Simulation summary

[r²SCAN+rVV10] smirnite (Bi2O2(TeO3)), (100) surface, terminated by 2 O over Bi, from the bulk band edges: CBM depth below vacuum = 3.15 eV
[r²SCAN+U] BaMnP2O7 (P-1, triclinic), (010) surface, terminated by 2 O over Mn, from the bulk band edges: CBM depth below vacuum = 1.55 eV
[r²SCAN] Pb3ZrTi2O9 (lead zirconium titanium oxide) (Pmm2, orthorhombic), (110) surface, terminated by a half layer of O over PbTiO, 2 O and PbZrO, from the bulk band edges: CBM depth below vacuum = 3.66 eV
[r²SCAN] SiO2 (P6322), (21-30) surface, ending in O over Si2O, O and O, from the bulk band edges: CBM depth below vacuum = 3.62 eV; vs experimental value: SiO2 (phase not stated): electron affinity = 0.9 eV
[r²SCAN] ordered Ge0.125Si0.875 (P-43m, cubic), (111) surface, terminated by 4 Si over GeSi3, from the bulk band edges: CBM depth below vacuum = 4.46 eV
[HSE] beta-TeO2, (001) surface, terminated by O over Te, from the bulk band edges: CBM depth below vacuum = 3.11 eV
[HSE] NaSr3TaO6 (sodium strontium tantalum oxide) (R-3c, rhombohedral), (01-12) surface, terminated by a half layer of NaSr over O, from the bulk band edges: CBM depth below vacuum = -1.58 eV
[r²SCAN] intermetallic Nb2RuPdSn2 (I-42d, tetragonal), (101) surface, terminated by a half layer of NbSn over Pd, from the bulk band edges: CBM depth below vacuum = 4.01 eV
[HSE] palmierite-type Ba3V2O8, (10-11) surface, terminated by a half layer of Ba over Ba and O, from the bulk band edges: CBM depth below vacuum = 0.19 eV
[HSE] AgMnPO4 (P-1, triclinic), (011) surface, terminated by 2 O over 2 O and Ag2MnP2, from the bulk band edges: CBM depth below vacuum = 3.22 eV
[HSE] Cs2PdH4 (cesium palladium hydride) (P42/mnm, tetragonal), (101) surface, terminated by Cs over 2 H, from the bulk band edges: CBM depth below vacuum = 0.52 eV
[r²SCAN] perovskite LaLuO3, (001) surface, terminated by 2 O over O, from the bulk band edges: CBM depth below vacuum = 0.42 eV
[r²SCAN+U] huntite-type TbFe3(BO3)4, (10-11) surface, terminated by 2 O over Fe, from the bulk band edges (remark: 4f levels left out): CBM depth below vacuum = 4.85 eV
[r²SCAN] ZnIr2S4 (Fd-3m), (100) surface, ending in half a plane of Zn over 2 S, from the bulk band edges: CBM depth below vacuum = 4.04 eV
[r²SCAN+rVV10] In2GeSe (I-42d, tetragonal), (110) surface, terminated by In over GeSe, from the bulk band edges: CBM depth below vacuum = 4.82 eV
[r²SCAN] Sr2YSbO6 (R-3), (10-14) surface, ending in O over O and Sr2YSbO2, from the bulk band edges: CBM depth below vacuum = 1.76 eV